Calculated properties

HF<sub>2</sub>⁻-mediated Sn–O bond scission in the SnO<sub>2</sub> model cluster Sn(OH)<sub>3</sub>-OSn(OH)<sub>3</sub> in water, explicit solvation by 2 further H2O, 1 mol dm⁻³ etchant, mechanism in which the metal first coordinates the new ligand
functional: r2SCAN-D4/SMD//B3LYP-D4
remark: this method missed its lab check; the change with temperature is unreliable; the metal has fewer neighbors than in many solids, so may react far more easily than its film; the metal may hold too few waters; ωB97M-V's barriers on metals are below measured ones; forms with a further bridge, which can be much lower, were left out
log10 of the Eyring rate per bond in s⁻¹ (80 °C, 1 mol/L of etchant): 4.4

Si–N bond-breaking reaction of Si(NH<sub>2</sub>)(OH)<sub>2</sub>-NHSiH<sub>3</sub> (a cluster representing silicon nitride) with F⁻ and NH<sub>4</sub>⁺ in water, 3 more waters included explicitly, 1 mol dm⁻³ etchant with its components already associated, proceeds associatively
functional: LC-ωPBE-D3(BJ)/SMD//B3LYP-D4
remark: this method missed its lab check; the change with temperature is unreliable; probably overstates the barrier, as another protonated group would leave first; ωB97M-V's Si-N barriers are far below those from measured etch rates
log10 of the Eyring rate per bond in s⁻¹ (80 °C, 1 mol/L of preassociated etchant): 4.4

Si–N bond-breaking reaction of Si(NHSiH<sub>3</sub>)<sub>2</sub>(NH<sub>2</sub>)-NH<sub>2</sub> (a cluster representing silicon nitride) with HF and H<sub>3</sub>PO<sub>4</sub> in water, 3 more waters included explicitly, 1 mol dm⁻³ etchant with its components already associated, proceeds associatively
functional: r2SCAN-D4/SMD//B3LYP-D4
remark: this method missed its lab check; the change with temperature is unreliable; ωB97M-V's Si-N barriers are far below those from measured etch rates
log10 of the Eyring rate per bond in s⁻¹ (80 °C, 1 mol/L of preassociated etchant): 6.7
log10 of the Eyring rate per bond in s⁻¹ (160 °C, 1 mol/L of preassociated etchant): 8.2

cleavage of the Si–Si bond in the Si cluster model SiH<sub>2</sub>(SiH<sub>3</sub>)-SiH<sub>3</sub> by aqueous F⁻, extra explicit waters: 2, etchant: 1 M, mechanism: associative
functional: DLPNO-CCSD(T)/CBS//B3LYP-D4 plus ωB97M-V/SMD solvation
remark: this method missed its lab check; the change with temperature is unreliable; rough, as its top isn't a saddle
log10 of the Eyring rate per bond in s⁻¹ (80 °C, 1 mol/L of etchant): -1.9

the aqueous cleavage of the Si-O bond of Si(OH)3-OSi(OH)F2 (a cluster model of SiO2) by water (helped by H3PO4), 3 further explicit waters, etchant at 1 mol/L, associative path
functional: r2SCAN-D4/SMD//B3LYP-D4
remark: this method missed its lab check; the change with temperature is unreliable
log10 of the Eyring rate per bond in s⁻¹ (80 °C, 1 mol/L of etchant): 2.6
log10 of the Eyring rate per bond in s⁻¹ (160 °C, 1 mol/L of etchant): 2.4

Si-N cleavage reaction in the SiN_x wet etch by aqueous HF (model cluster SiF<sub>3</sub>-NHSiH<sub>3</sub>), 1 further explicit water, etchant at 1 mol/L, associative path
functional: ωB97M-V/C-PCM//B3LYP-D4
remark: this method missed its lab check; the change with temperature is unreliable; rough, as its top isn't a saddle; ωB97M-V's Si-N barriers are far below those from measured etch rates
log10 of the Eyring rate per bond in s⁻¹ (80 °C, 1 mol/L of etchant): 2.0

the aqueous oxidation of the Si-H bond of SiH-H on an edge of a ten-atom cage cut from silicon and capped with H, as on a (100) face (a cluster model of silicon) by H2O2 with HF, 3 further explicit waters, etchant at 1 mol/L, its parts already together, one-step oxidation
functional: LC-ωPBE-D3(BJ)/SMD//B3LYP-D4
remark: this method missed its lab check; the change with temperature is unreliable
log10 of the Eyring rate per bond in s⁻¹ (80 °C, 1 mol/L of preassociated etchant): -11.9

the aqueous cleavage of the Si-N bond of Si(NH2)F2-N(SiH3)2 (a cluster model of silicon nitride) by F⁻, 3 further explicit waters, etchant at 1 mol/L, associative path
functional: PBE0-D3(BJ)/SMD//B3LYP-D4
remark: this method missed its lab check; probably overstates the barrier, as another protonated group would leave first; ωB97M-V's Si-N barriers are far below those from measured etch rates
log10 of the Eyring rate per bond in s⁻¹ (25 °C, 1 mol/L of etchant): 1.1